Computed values

- AlCo on amorphous HfO2: r²SCAN (remark: a learned potential made the glass; this method failed a lab check: effective work function on HfO₂) effective work function 3.75 eV
- AlMo/amorphous HfSiO4 interface: r²SCAN (remark: a learned potential made the glass; this method failed a lab check: effective work function on HfO₂) effective work function 3.88 eV
- Pt3Y on amorphous SiO2: r²SCAN (remark: a learned potential made the glass) effective work function 4.05 eV, work function of the parted electrode 3.73 eV, unrelaxed work of separation 0.974 J/m²
- GaZr on amorphous Al2O3: r²SCAN (remark: a learned potential made the glass; this method failed a lab check: effective work function on HfO₂) effective work function 3.80 eV
- Ta3Pb/amorphous HfO2 interface: r²SCAN (remark: a learned potential made the glass; this method failed a lab check: effective work function on HfO₂) effective work function 4.18 eV
- Ir3Ag/amorphous Al2O3 interface: r²SCAN (remark: a learned potential made the glass; this method failed a lab check: effective work function on HfO₂) effective work function 4.48 eV
- Rh3Au/amorphous SiO2 interface: r²SCAN (remark: a learned potential made the glass) effective work function 4.77 eV, work function of the parted electrode 5.03 eV, unrelaxed work of separation 0.195 J/m²
- Mn3Zn/amorphous HfO2 interface: r²SCAN (remark: a learned potential made the glass; this method failed a lab check: effective work function on HfO₂) effective work function 3.89 eV
- Ag3Hf/amorphous ZrO2 interface: r²SCAN (remark: a learned potential made the glass; this method failed a lab check: effective work function on HfO₂) effective work function 3.79 eV
- LaSr/amorphous Al2O3 interface: r²SCAN (remark: a learned potential made the glass; this method failed a lab check: effective work function on HfO₂) effective work function 3.28 eV
- Zn3Ag on amorphous HfO2: r²SCAN (remark: a learned potential made the glass; this method failed a lab check: effective work function on HfO₂) effective work function 4.02 eV
- Zr3Cu/amorphous SiO2 interface: r²SCAN (remark: a learned potential made the glass) effective work function 3.52 eV, work function of the parted electrode 3.48 eV, unrelaxed work of separation 2.06 J/m²
- Fe3Sn/amorphous HfO2 interface: r²SCAN (remark: a learned potential made the glass; this method failed a lab check: effective work function on HfO₂) effective work function 4.42 eV
- Tc3Y/amorphous ZrO2 interface: r²SCAN (remark: a learned potential made the glass; this method failed a lab check: effective work function on HfO₂) effective work function 3.68 eV
- WN/amorphous ZrO2 interface: r²SCAN (remark: a learned potential made the glass; this method failed a lab check: effective work function on HfO₂) effective work function 4.10 eV
- Hf3Y on amorphous HfO2: r²SCAN (remark: a learned potential made the glass; this method failed a lab check: effective work function on HfO₂) effective work function 3.34 eV